Calculated properties

crystal	space group	system	functional	ionization energy [eV]
zinc-blende BP	F-43m	(110) surface, 9.6 Å film	PBE+D3(BJ)	5.6